First-principles data

transition-state theory on optB88-vdW//r²SCAN+rVV10 predicts that the reaction [C5H13O2Si]* + Mo(PhEt)2 → [C5H13O2Si]Mo(PhEt)* + PhEt (Mo(PhEt)2 = bis(ethylbenzene)molybdenum) at a full inhibitor layer of trimethoxy(propyl)silane (bound by Si(nPr)(OMe)3 + H* → SiC5H13O2* + CH4O; 2.8 per nm²) on amorphous SiO₂ surface bearing 4.1 OH groups per nm² (supercell area 1.45 nm², p_gas = 10 Pa) (remark: not checked against measurements; from a constrained structure, not a true saddle; one patch of a glass that a learned potential made; the slab has a lower form; with estimated vibrations) has a base-10 logarithm of the per-site net rate in s⁻¹ at 150 °C, assuming no competing reactions of -24.9, a base-10 logarithm of the per-site net rate in s⁻¹ at 250 °C, assuming no competing reactions of -20.5 and a base-10 logarithm of the per-site net rate in s⁻¹ at 350 °C, assuming no competing reactions of -17.5.
transition-state theory on rev-vdW-DF2//r²SCAN+rVV10 predicts that the reaction N-H* + MoCl5 → N-MoCl4* + HCl at a full inhibitor layer of butylamine (bound by BuNH2 → C4H11N*; 1.7 per nm²), less one molecule per cell, on a-Si₃N₄ with 4.3 NH₂/nm² and 4.3 NH/nm² (supercell area 1.16 nm², p_gas = 10 Pa) (remark: not checked against measurements; an unconfirmed saddle; its edge-sharing tetrahedra may be unusually reactive; one patch of a glass that a learned potential made; the separated products may be too high; the slab has a lower form; with estimated vibrations) has a base-10 logarithm of the per-site net rate in s⁻¹ at 250 °C, assuming no competing reactions of 4.1, a base-10 logarithm of the per-site net rate in s⁻¹ at 400 °C, assuming no competing reactions of 4.1 and a base-10 logarithm of the per-site net rate in s⁻¹ at 550 °C, assuming no competing reactions of 4.0.